Ni2Pd3PtSi3(010) surface [Amm2], film 5.3 angstroms in thickness; GGA-PBEsol; surface energy per unit area 2.2 J/m2
VTa2C3(010) surface [C2/c], film 13.9 angstroms in thickness; GGA-PBE (remark: doubtful: it includes the strain energy of another functional's geometry); surface energy per unit area 3.2 J/m2
NiW2(101) surface [I4/mmm], film 8.9 angstroms in thickness; GGA-PBE; surface energy per unit area 2.9 J/m2
L12 SnMg3(111) surface, film 7.7 angstroms in thickness; PET-OMAD-S (machine-learned potential); surface energy per unit area 0.6 J/m2